Simulation summary

indium substituting for silicon near the interface of amorphous SiO2 on amorphous InGaZnO4, distance to interface 1 = 0.2 Å, in a-SiO2, O coordination number 4 by r2SCAN (remark: one site in one model; shallow levels aren't counted) => stable charge state q at E_F = E_V (amorphous InGaZnO4) 0.00 e, stable charge state with the Fermi level at the conduction band minimum of a-InGaZnO4 -1 e
O vacancy with added H near the amorphous HfO2/amorphous InGaZnO4 interface, in the amorphous InGaZnO4, 2.0 Å away from interface 2 by TASK (remark: one site in one model; shallow levels aren't counted; the passivant doesn't stay bonded at the defect; includes a wider rearrangement of the stack; its depth differs with its charge) => stable charge state q at E_F = E_V (amorphous InGaZnO4) 3 e, stable charge state with the Fermi level at the conduction band minimum of a-InGaZnO4 1 e
O vacancy with added N near the amorphous Al2O3/amorphous InGaZnO4 interface, in the amorphous InGaZnO4, 6.4 Å away from interface 1 by TASK (remark: one site in one model; shallow levels aren't counted; the passivant doesn't stay bonded at the defect; includes a wider rearrangement of the stack; a more oxidized form may be more stable; its depth differs with its charge) => stable charge state q at E_F = E_V (amorphous InGaZnO4) 5 e